Compound & Space group & Case & Theory & Remark & Substitution energy [eV] \\
\hline
cubic GaNi4Sc & F-43m & substitutional Mn impurity at the Ni site (MnNi), on 1 of 16 sublattice sites & DFT-HSE06 & doubtful & -0.62 \\
tetragonal ordered Li2S0.5Se0.5 & P4/mmm & substitutional N impurity at the S site (NS), on 1 of 4 sublattice sites & DFT-HSE06 & doubtful: it includes the strain energy of another functional's geometry & 5.00 \\
Ti4Si2CN & P-3m1 & Ga substituting for Si, 1 in 8 & MS-B86bl & doubtful: it includes the strain energy of another functional's geometry & -0.08 \\
rhombohedral Hg2S6TeZn5 & R3m & substitutional Bi impurity at the S site (BiS) (site 2 of 6), on 1 of 18 sublattice sites & DFT-r2SCAN & - & 1.96 \\